{"compound": "HF₂⁻ attack on a SiF₃-OSi(OH)₃ cluster representing SiO₂ with Si–O bond rupture in aqueous medium", "system": "2 further explicit waters, etchant at 1 mol/L, associative path", "method": "PBE0-D3(BJ)/SMD//B3LYP-D4", "remark": "this method missed its lab check; in ωB97M-V/SMD it lies below a neighboring minimum, so is no barrier from that side", "G(TS3, H transfer) − G(isolated reactants) at 25 °C [kJ mol⁻¹]": -29.5}
{"compound": "the aqueous cleavage of the Si-O bond of SiF3-OSiH3 (a cluster model of SiO2) by H3PO4", "system": "4 further explicit waters, etchant at 1 mol/L, associative path", "method": "PBE0-D3(BJ)/SMD//B3LYP-D4", "remark": "this method missed its lab check; in ωB97M-V/SMD it lies below a neighboring minimum, so is no barrier from that side", "G(TS3, H transfer) − G(isolated reactants) at 25 °C [kJ mol⁻¹]": 14.8}
{"compound": "F⁻-mediated scission of Si-N in Si(NH₂)₂-NH of ring Si(NH₂)₂NH(SiH₂NH)₃ (cluster model for silicon nitride) in water", "system": "3 further explicit waters, etchant at 1 mol/L, associative path", "method": "ωB97M-V/C-PCM//B3LYP-D4", "remark": "this method missed its lab check", "Gibbs energy ΔG of the Si–N bond-breaking transition state TS3 at 25 °C referenced to infinitely separated reactants [kJ mol⁻¹]": 84.2, "Gibbs free energy of the product complex relative to the separated reactants at 25 °C [kJ mol⁻¹]": 8.1}
{"compound": "SiH(OH)₂-SiH₃ + HF₂⁻ + NH₄⁺ (aqueous Si–Si cleavage, Si cluster model)", "system": "3 further explicit waters, etchant at 1 mol/L, its parts already together, associative path", "method": "ωB97M-V/SMD//B3LYP-D4", "remark": "this method missed its lab check; in ωB97M-V/SMD it lies below a neighboring minimum, so is no barrier from that side", "relative free energy of TS3 (3 H transfers, 25 °C, isolated reactants = 0) [kJ mol⁻¹]": 37.6}
{"compound": "aqueous-phase scission of the germanium–oxygen bond in Ge(OGeH₃)₂(OH)-OGeH₃ (a molecular model for GeO₂) by the F⁻ ion", "system": "3 further explicit waters, etchant at 1 mol/L, associative path", "method": "PBE0-D3(BJ)/SMD//B3LYP-D4", "remark": "this method missed its lab check; in ωB97M-V/SMD it lies below a neighboring minimum, so is no barrier from that side", "Gibbs energy ΔG of the Ge–O bond-breaking transition state TS3 at 25 °C referenced to infinitely separated reactants [kJ mol⁻¹]": 72.3}
{"compound": "silicon nitride wet-etch step in which H2O cleaves the Si-N bond of the model cluster Si(NHSiH₃)(NH₂)₂-NHSiH₃ in aqueous solution", "system": "3 further explicit waters, in pure water, associative path", "method": "ωB97M-V/C-PCM//B3LYP-D4", "remark": "this method missed its lab check; in ωB97M-V/SMD it lies below a neighboring minimum, so is no barrier from that side", "G(TS3, H transfer) − G(isolated reactants) at 25 °C [kJ mol⁻¹]": 51.0}
{"compound": "Si–N bond cleavage by F⁻ in the silicon nitride cluster model Si(NH₂)₂(OH)-NHSiH₃ in aqueous solution", "system": "1 further explicit water, etchant at 1 mol/L, associative path", "method": "PBE0-D3(BJ)/SMD//B3LYP-D4", "remark": "this method missed its lab check; in ωB97M-V/SMD it lies below a neighboring minimum, so is no barrier from that side; with so few waters the separated reactants lie too high, so the etchant seems too reactive", "ΔG(TS3, Si–N cleavage + H transfer) vs. separated reactants at 25 °C [kJ mol⁻¹]": 46.7}
{"compound": "cleavage of the Ga–Sb bond by HBr in water for the GaCl₂(H₂O)-SbH₂ cluster model of GaSb", "system": "3 further explicit waters, etchant at 1 mol/L, its parts already together, a path on which the metal first binds the new group", "method": "r2SCAN-D4/SMD//B3LYP-D4", "remark": "this method missed its lab check; in ωB97M-V/SMD it lies below a neighboring minimum, so is no barrier from that side; the vibrations don't confirm a saddle; includes the metal's uptake of water; the metal may hold too few waters", "Gibbs energy ΔG of the Ga–Sb bond-breaking transition state TS3 at 25 °C referenced to infinitely separated reactants [kJ mol⁻¹]": 46.2}